Simulation summary

compound	case	functional	remark	activation barrier from the adsorbed reactant [eV]
the reaction Al(acac)(CH3)2* → Al(CH3)2* + acac* on Rh(111)	acac: acetylacetonate	optB88-vdW//rev-vdW-DF2	the same calculation in rev-vdW-DF2 missed its lab check; a bond is so stretched that an adsorbate may be little more than its pieces	1.06
the reaction ZnCl* → Zn* + Cl* on Mo(110)	-	RPBE//rev-vdW-DF2	-	0.05